* orthorhombic Sb2Se3 (Pnma), interstitial O: r2SCAN+rVV10 d_NN(O–Se) at q = +2 1.85 Å, d_NN(O–Se) at q = 0 1.82 Å, d_NN(O–Sb) at q = -2 2.12 Å